A freestanding 1.17 nm thick membrane with (10-10) surface orientation, made of Ru in P63/mmc (10 atomic planes, Ru termination top and bottom with bulk-truncated d12 = 0.78 Å, ordered F adsorption on the top side, coverage 8.7 atoms/nm²) was studied in r2SCAN meta-GGA (remark: not checked against measurements; magnetic here, unlike the bulk, perhaps spuriously), where its surface binding energy per adsorbed F atom with respect to ½ F2 (negative if favourable, not ZPE-corrected) equals -3.27 eV.

A freestanding 0.59 nm thick membrane with (001) surface orientation, made of TaAs in I41md (4 atomic planes, different top and bottom terminations (top: Ta), ordered array of 8.4 F adatoms per nm² on the upper surface) was studied in RPBE on rescaled r2SCAN geometries (remark: not checked against measurements), where its surface binding energy per adsorbed F atom with respect to ½ F2 (negative if favourable, not ZPE-corrected) equals -4.77 eV.